{"compound": "Si: the Si(001) surface with 6 O added, structure 42682a", "method": "Our DFT code (PBEsol)", "E_rel (start = 0) [eV]": 0.12}
{"compound": "HoAl3C3", "space_group": "P6_3/mmc, no. 194", "method": "r2SCAN", "remark": "4f levels left out", "calculated min. direct gap [eV]": 1.22}
{"compound": "Th2Ru2In", "space_group": "P4/mbm, no. 127", "method": "PBE", "formation energy per atom [eV atom⁻¹]": -0.44}
{"compound": "4H-SiC, doped with 10^17.8 cm⁻³ Al, grown at 1500 °C with anion share 0.1 and 10^−1 bar of hydrogen, annealed at 1200 °C", "method": "VASP (PBEsol with hybrid band edges)", "remark": "hydrogen from H2 or its compound with the anion, whichever gives it the lower chemical potential; in holes, at the solubility limit", "base-10 logarithm of the doping limit per cm³": 16.32}